chlorinated rutile TiO2(110), with 2.6 terminal Cl and 2.6 bridging Cl per nm²
functional: HSE06//r2SCAN+rVV10
remark: this level lies at the slab's back; a thin slab's edges, which may be those of its other face
conduction band minimum relative to the vacuum level: -5.75 eV

fluorinated bixbyite In2O3(111), with 10.1 F per nm²
functional: r2SCAN+rVV10
remark: one of several forms of this termination; a thin slab's edges, which may be those of its other face
conduction band minimum relative to the vacuum level: -6.11 eV